First-principles data

Compound, Case, Method, Remark, Bond dissociation energy D_0 [eV]
gas-phase GeCl2(NH2) fragmenting into GeCl(NH2) and atomic chlorine, -, B2GP-PLYP-D3(BJ)//ωB97X-D3(BJ), not checked against measurements, 1.90
gas-phase CoClBr2 fragmenting into CoClBr and atomic bromine, -, PBE0-D3(BJ)//ωB97X-D3(BJ), not checked against measurements, 1.45
gas-phase dissociation PMe2(OSiMe3) → PMe2 + OSiMe3, -, r²SCAN-D4//ωB97X-D3(BJ), not checked against measurements, 4.00
gas-phase dissociation ScCl3(NHMe2) → ScCl2(NHMe2) + Cl, -, B2GP-PLYP-D3(BJ)//ωB97X-D3(BJ), not checked against measurements, 5.49
loss of PH3 from TiCl4(PH3) to give TiCl4 in the gas phase, -, r²SCAN-D4//ωB97X-D3(BJ), not checked against measurements, 0.16
loss of CF3CH2 from CF3CH2OCF2CHF2 to give CHF2CF2O in the gas phase, "parent molecule: 1,1,2,2-tetrafluoroethyl 2,2,2-trifluoroethyl ether", ωB97M-V//ωB97X-D3(BJ), not checked against measurements, 3.92
gas-phase dissociation AsHPh → AsPh + H, -, CCSD(T)//ωB97X-D3(BJ), not checked against measurements, 2.89
gas-phase dissociation GeMe3(Me-amd) → GeMe2(Me-amd) + CH3, "Me-amd: N,N'-dimethylacetamidinato", B2GP-PLYP-D3(BJ)//ωB97X-D3(BJ), not checked against measurements, 3.36
loss of NH2 from Rh(NH2)(OAc)2 to give Rh(OAc)2 in the gas phase, -, ωB97M-V//ωB97X-D3(BJ), not checked against measurements, 1.73
"gas-phase dissociation 1,3-C4H6 → CH2CHCCH2 + H", "parent molecule: 1,3-butadiene", B2GP-PLYP-D3(BJ)//ωB97X-D3(BJ), not checked against measurements, 4.22
the gas-phase dissociation Ru(CO)4(NCMe) → Ru(CO)3(NCMe) + CO, NCMe: acetonitrile, B2GP-PLYP-D3(BJ)//ωB97X-D3(BJ), not checked against measurements, 1.17
gas-phase Si2HCl5 fragmenting into SiHCl2SiCl2 and atomic chlorine, parent molecule: pentachlorodisilane, r²SCAN-D4//ωB97X-D3(BJ), not checked against measurements, 4.47
gas-phase dissociation CrMe → Cr + CH3, -, PBE0-D3(BJ)//ωB97X-D3(BJ), not checked against measurements, 1.87
gas-phase dissociation tfac → CH3C(O)CHCCF3 + O, parent molecule: the neutral radical of the trifluoroacetylacetonato ligand, r²SCAN-D4//ωB97X-D3(BJ), not checked against measurements, 5.49
gas-phase dissociation Mo(OMe)4 → Mo(OMe)3 + OCH3, -, PBE0-D3(BJ)//ωB97X-D3(BJ), not checked against measurements; a ground state's spin is unsure, 2.92
gas-phase dissociation GaCl(NMe3) → GaCl + NMe3, -, B2GP-PLYP-D3(BJ)//ωB97X-D3(BJ), not checked against measurements, 0.64
gas-phase dissociation Si(CH2tBu)(OMe)3 → Si(CH2tBu)(OMe)2 + OCH3, -, r²SCAN-D4//ωB97X-D3(BJ), not checked against measurements, 4.90
the gas-phase dissociation BH2(NHMe) → BH2 + NHMe, -, CCSD(T)//ωB97X-D3(BJ), not checked against measurements, 5.85
gas-phase PH(SiH3) fragmenting into P(SiH3) and atomic hydrogen, -, ωB97M-V//ωB97X-D3(BJ), not checked against measurements, 3.27
loss of CO from AlBr3(CO) to give AlBr3 in the gas phase, -, ωB97M-V//ωB97X-D3(BJ), not checked against measurements, 0.43
the gas-phase dissociation LaBr → La + Br, -, ωB97M-V//ωB97X-D3(BJ), "not checked against measurements; includes a large, rough spin-orbit shift; a ground state's spin is unsure; spin-contaminated; an atom's spin-orbit lowering may be too small", 4.37
gas-phase ZrHF3 fragmenting into ZrHF2 and atomic fluorine, -, PBE0-D3(BJ)//ωB97X-D3(BJ), not checked against measurements, 6.70
gas-phase dissociation SiMe2(tBu) → SiMe2 + tBu, -, ωB97M-V//ωB97X-D3(BJ), not checked against measurements, 2.15
gas-phase dissociation GeHEt → GeH + C2H5, -, r²SCAN-D4//ωB97X-D3(BJ), not checked against measurements, 2.32